First-principles data

crystal & space group & theory & result \\
\hline
CaNi(CN)2 & P6_3/mmc & r2SCAN+rVV10 & formation energy from the elements -0.27 eV per atom \\
CuPO3 & I-4m2 & DFT (PBE) & cell volume per atom 24.3 A^3/atom \\
CuSbF5 & P21 & r2SCAN meta-GGA & formation energy from the elements -2.18 eV per atom \\
rhenium cobalt nitride Re7CoN2 & Pmm2 & r2SCAN meta-GGA & net magnetic moment μ 0.00 μB/atom \\